First-principles data

Crystal	Space group	System	Method	Remark	Result	experiment
Na2S	-	film with its surfaces parallel to the (111) planes, ~11 Å thick, outermost Na replaced by Ag	BLYP	-	CBM depth below vacuum 4.11 eV	-
CoPt	-	film with its surfaces parallel to the (110) planes, ~11 Å thick, outermost Pt replaced by Si	GGA-PBEsol	doubtful	spin polarization P close to the Fermi level -57.23 %	-
MoW3Te8	-	sheet	HSE	doubtful: the step to a band edge, which was taken from another method's bands, may not hold here	calculated bandgap 1.70 eV	-
ordered MgSn0.5Si0.5N2	I-4, #82	neutral V_Sn, supercell of 32 atoms	LDA	-	total spin moment m_s of the cell 4 Bohr magnetons; highest spin magnetic moment among all atomic sites 0.510 Bohr magnetons	-
In2Ga3As4Sb	Cm	(010) surface, 4.2 Å film	revTPSS	doubtful: it includes the strain energy of another functional's geometry	specific surface energy 0.41 J/m^2	-
Al3As2Sb(100)	I-4m2, #119	8.3 Å thick layer	GGA-PBEsol	doubtful: it includes the strain energy of another functional's geometry	specific surface energy 0.70 J/m^2	-
AlN	-	neutral Al_i, biaxially strained by +1% in the (0001) plane, cell of 36 atoms	r2SCAN+D3(BJ)	doubtful	total spin moment m_s of the cell 1 Bohr magnetons	-
Ag(001)	-	4.0 Å thick layer	PET-OMAD-S (machine-learned potential)	-	specific surface energy 1.17 J/m^2	Ag (Fm-3m): mean surface energy 1.14 J/m² (crystal-vapour)
PtInGa	F-43m, #216	-	GGA-PBE	-	a 6.269 Å; density 10.24 g/cm^3; ⟨d_NN⟩ 2.714 Å; minimum interatomic distance 2.714 Å	-
CdCl2	R-3m, #166	two-dimensional crystal, layer count 3	PBEsol+D3	-	E_vac − E_VBM 7.86 eV	-
Li3Al2	-	film with its surfaces parallel to the (10-11) planes, approximately 11 Å thick, {411} in cubic notation	PBE+D3	-	calculated bandgap 0.00 eV	-
alpha-YC2	-	Sc_Y, 1 out of 8	MACE-MPA-0 (machine-learned potential)	-	substitution energy 0.44 eV	-
ordered VSSe0.5Te0.5	P3m1, #156	-	r2SCAN+rVV10	-	electronic density of states near the Fermi level (within about 0.4 eV) 0.339 states/eV per atom; spin polarization P close to the Fermi level -34.24 %; highest spin magnetic moment among all atomic sites 0.991 Bohr magnetons	-
Ge4H	-	sheet	GGA-PBE	-	CBM depth below vacuum 4.03 eV	-
ordered In0.5Ga0.5S	P-3m1, #164	two-dimensional crystal, layer count 3	PBE+D3(BJ)	-	calculated lowest direct band-gap energy E_dir 1.387 eV	-
CdHgPI	Pmm2, #25	neutral V_Hg, pure-element reservoirs, 32-atom supercell	GGA-PBEsol	-	E_form 2.23 eV	-